{"compound": "amorphous As2Se3 network", "system": "reaction As-Se + H2 → As-H + H-Se of one molecule with one As-Se bond, product of attack on a representative 2.42 Å As–Se bond, attacked As initially coordinated by 3 Se, leaving Se by 2 As at 91° to that bond", "method": "r2SCAN+rVV10", "remark": "a learned potential made the glass; the attacked bond doesn't fully break", "net atomic charge on the attacked As (Bader) [e]": 0.66, "q_Bader(leaving Se) [e]": -0.02, "QTAIM charge of the molecule's attacking H atom [e]": -0.25, "Bader charge of the transferred hydrogen [e]": 0.02}